Calculated properties

crystal; symmetry; system; method; remark; result; measured
HfMoS4; -; sheet; r²SCAN; -; DOS within ~0.2 eV of EF 0.452 states/eV per atom; -
Mn3WP2As2; Pm, #6; +1.2% (001) biaxial strain; PBEsol; -; "DOS within ~0.2 eV of EF 0.500 states/eV per atom; spin polarisation near the Fermi level -23.85 %; highest spin magnetic moment among all atomic sites 1.990 μB; strain energy Es 3.173 meV/atom; mean biaxial stress (tension positive) 3.218 GPa"; -
BiFeO3; R3c; -0.5% biaxial strain in the (0001) plane; LDA; not the ground state; "DOS within ~0.2 eV of EF 0.609 states/eV per atom; spin polarisation near the Fermi level -64.31 %; highest spin magnetic moment among all atomic sites 2.659 μB"; unstrained BiFeO3 (R3c): ordered moment = 3.75 μB (for Fe)
CoI2; -; sheet; PBEsol; -; "DOS within ~0.2 eV of EF 0.810 states/eV per atom; spin polarisation near the Fermi level 99.37 %; highest spin magnetic moment among all atomic sites 0.869 μB"; -
Hf3BC2; I4/mmm; at 16 GPa; rSCAN; -; DOS within ~0.2 eV of EF 0.242 states/eV per atom; -
VTiGe2; P-6m2, #187; -; PBEsol; -; "DOS within ~0.2 eV of EF 0.639 states/eV per atom; average Fermi velocity 4.086 10⁵ m/s"; -
GeOS; P4/nmm, #129; -; LDA; -; DOS within ~0.2 eV of EF 0.507 states/eV per atom; -
LaAlGe; I41md; -; SCAN; doubtful; DOS within ~0.2 eV of EF 0.198 states/eV per atom; -
PbSnPBi; R3m, #160; fixed PbSnPSb cell; AM05+SOC; -; "DOS within ~0.2 eV of EF 0.439 states/eV per atom; average Fermi velocity 5.892 10⁵ m/s"; -
Pd3GaBiS2; R-3m, #166; +3% (10-10) biaxial strain, out-of-plane dimension fixed; PBEsol; -; DOS within ~0.2 eV of EF 0.436 states/eV per atom; -
CoPdGe2; P21, #4; -1% (001) biaxial strain; vdW-DF-cx; -; DOS within ~0.2 eV of EF 0.502 states/eV per atom; -
magnesium plumbide; Fm-3m, #225; +2% strain applied along the [110] axis; r2SCAN+D3(BJ); -; "DOS within ~0.2 eV of EF 0.044 states/eV per atom; strain energy Es 2.294 meV/atom; uniaxial stress (+ tensile, − compressive) 1.368 GPa"; -